adsorbate-free Co(0001), surface Co atom (bonded to 9 Co, and to C of the adsorbate; 0.1 Å above the adsorbate-free surface's top heavy atom; one of 3 alike) beside reacted AlHMe2 (split into CH3Al (on Co), H (on Co) and CH3 (on Co)), 1.19 nm⁻² coverage | r2SCAN+rVV10 (remark: other products may be lower) | Co-Co bond length (min): 2.42 Å | Co-Co bond length (max): 2.49 Å | bond length between surface Co and adsorbate C: 2.16 Å